HfGeO4 in C2/c, No. 15 / DD-RSH-CAM / calculated maximum gap around the Fermi energy: 7.475 eV / calculated HOMO-LUMO energy gap ΔEHL: 7.475 eV
A15 Nb3Ge in Pm-3n, No. 223, scandium dopant on a germanium site, 1-in-8 replacement / SevenNet-l3i5 (machine-learned potential) / substitution energy E_sub: 1.7 eV
RhRu5(100) in C2/m, No. 12, thickness t = 14.1 Å / LDA / work function: 4.7 eV
InPdRhY(110) in F-43m, No. 216, thickness t = 7.0 Å / HSE06 / calculated energy band gap: 0.0 eV
ordered In0.5Ga0.5Te in P-3m1, No. 164, ultrathin sheet, 1 monolayer / HSE06+D3 / calculated minimum direct band gap: 2.143 eV
La2GdO3 in P-3m1, No. 164 / GGA-PBEsol / formation energy per atom: -3.0 eV per atom
Zn6Au8FeMn in I4/mmm, No. 139 / GGA-PBEsol / electronic density of states near the Fermi level (within about 0.4 eV): 0.427 states/eV per atom / spin polarisation near the Fermi level: -34.63 % / maximum site-projected spin moment: 3.671 μB / energy relative to the composition-weighted average of MnAu4Zn3 and FeAu4Zn3 in their P4/mmm forms: 3.210 meV/atom
Y2ScAu in Imm2, (100) surface, 10.7 Å film / v2-sregTM / electronic density of states near the Fermi level (within about 0.2 eV): 1.243 states/eV per atom
RhHfP in P31m, No. 157, neutral phosphorus vacancy defect (next to 3 Hf and 6 Rh), 27-atom supercell / r²SCAN / electronic density of states near the Fermi level (within about 0.4 eV): 0.428 states/eV per atom
NbTaC in P3m1, No. 156 / SevenNet-0 (machine-learned potential) / V/N: 14 Å3/atom
AlBiS2 in C2/m / r2SCAN+SOC (remark: doubtful) / electronic density of states near the Fermi level (within about 0.4 eV): 0.131 states/eV per atom
PtSnS2Te2 in Imm2, No. 44 / GGA-PBEsol / formation energy per atom: -0.3 eV per atom
Zn6CoRu in Pmm2, No. 25 / GGA-PBEsol / electronic density of states near the Fermi level (within about 0.4 eV): 0.446 states/eV per atom
InSb2Se in P-1, (100) surface, 8.0 Å film / HSE06 / ionization potential (IP): 5.2 eV
A15 AuTa3 in Pm-3n, No. 223, zinc dopant on a gold site, 1-in-8 replacement / GGA-PBEsol / electronic density of states near the Fermi level (within about 0.4 eV): 1.048 states/eV per atom
SiO2 in P6322, Ir substituting for Si, 1 in 12 / r²SCAN / lattice constant a: 4.962 Å / c-axis length: 8.767 Å / mean dopant-site bond length (CN = 4): 1.907 Å / volumetric strain based on volume per atom: -0.652 %